r2SCAN gives tetragonal FeCuAl [P4/nmm] an energy of formation of -0.20 eV per atom. r2SCAN predicts that tetragonal IrZn2 [I4/mmm] has an energy of formation of -0.23 eV per atom. r²SCAN+rVV10 predicts that Cs2BeI5 [Cm] has an energy of formation of -1.11 eV per atom. r2SCAN gives MgAg6Ga [P4/mmm] an energy of formation of -0.05 eV per atom. r2SCAN predicts that monoclinic Hf3Zr2Sb2 [C2/m] has an energy of formation of -0.47 eV per atom. r²SCAN+rVV10 gives triclinic C12H14Cl2N2OSZn [P-1] an energy of formation of -0.23 eV per atom. r2SCAN predicts that Sr2Ir2Ga3 [C2/m] has an energy of formation of -0.61 eV per atom. r2SCAN gives orthorhombic La4Rh3Pt [Pmm2] an energy of formation of -0.90 eV per atom.